Computed values

HfTi2Zn3 (P4/mmm), (110) surface, 8.9 Å film | r²SCAN+SOC (remark: doubtful: it includes the strain energy of another functional's geometry) | γ_surf 2.01 J/m^2
RhFe2Ti (No. 216), (110) face, 8.3 Å slab | vdW-DF (remark: doubtful) | DOS within ~0.2 eV of EF 0.742 states/eV per atom | spin polarization P close to the Fermi level -40.10 % | largest atomic spin magnetic moment 2.819 Bohr magnetons
Zn5SSe3Te (No. 160), (11-20) face, 4.0 Å slab | GAM (remark: doubtful: it includes the strain energy of another functional's geometry) | γ_surf 0.14 J/m^2
Sn5Te6 (No. 12), (110) face, 12.4 Å slab | DFT-r2SCAN | γ_surf 0.19 J/m^2
AlInBP3 (No. 31) | DFT-PBEsol | formation energy from the elements -0.20 eV atom⁻¹
dibarium silicide (Ba2Si) (No. 157), Bi_Si center (3-fold site), 1-in-9 replacement | r²SCAN+D3(BJ) | computed energy separation between the highest filled and lowest empty states 0.000 eV
Sr3RaS4 (No. 65), neutral V_Ra center, pure-element reservoirs, 32-atom supercell | DFT-PBEsol | formation energy 6.87 eV
BeZnSe2 (P-4m2), neutral Zn vacancy, 32-atom cell, from the pure elements | DFT-PBEsol (remark: doubtful) | formation energy 3.11 eV
Cd3Mg2S2Se3 (No. 8) | r²SCAN+SOC | reciprocal of the direction-averaged inverse hole effective mass 0.447 m0
Cu3La4S4O4 (No. 42), neutral La_i center, 30-site supercell | DFT-r2SCAN | largest displacement magnitude among host-lattice atoms 2.579 Å
ZnBeGe2As4 (No. 82), In_Ge center (site 1 of 2), 10% In substitution | DFT-r2SCAN | computed largest gap near EF 0.964 eV | computed energy separation between the highest filled and lowest empty states 0.000 eV
NiPdSr2As4 (No. 6), Cu_Pd center, 1-in-4 replacement | r²SCAN+SOC | DOS within ~0.4 eV of EF 0.386 states/eV per atom
Pt2SnBi (P-6m2) | DFT-HSE06 (remark: doubtful: it includes the strain energy of another functional's geometry) | formation energy from the elements -0.52 eV atom⁻¹
Ba3Ti3PO8 (P1), middle pair | r²SCAN+SOC (remark: doubtful: it includes the strain energy of another functional's geometry) | energy of the pair relative to the two isolated defects -3.483 eV
Au8Sb, thin (110)-oriented layer, ~13 Å thick, outermost Au replaced by Ag | DFT-PBEsol | work function 4.43 eV
BiAuCa2 (No. 225), (110) face, 10.6 Å slab | HSE12 | computed energy gap 0.48 eV
CaAg2ZnF8 (C2/m) | vdW-DF3-opt2 (remark: doubtful: it includes the strain energy of another functional's geometry) | formation energy from the elements -2.14 eV atom⁻¹
Mo3NbSe4Te4 (No. 156), In_Mo center (next to 6 Se), 1-in-9 replacement | MS0 (remark: doubtful: it includes the strain energy of another functional's geometry) | energy of substitution 3.16 eV
AlCu2Ni (No. 160), (11-20) face, 6.5 Å slab | DFT-HSE06 | work function 4.36 eV
V6TeSe3 (No. 38) | PET-OMat-S (machine-learned potential) (remark: doubtful: it includes the strain energy of another functional's geometry) | formation energy from the elements -0.43 eV atom⁻¹
IrMn2Si (No. 216), (110) face, 4.1 Å slab | HISS | net magnetic moment μ 2.26 μ_B/atom
CdNa4As2 (No. 166), (11-20) face, 10.2 Å slab | DFT-r2SCAN | valence band maximum below the vacuum level 3.72 eV
Ti4MoCo3 (P4/mmm), (110) surface, 8.5 Å film | DFT-r2SCAN | work function 4.24 eV
AlLa3O (No. 63), (100) face, 7.6 Å slab | MS-PBEl | DOS within ~0.2 eV of EF 1.072 states/eV per atom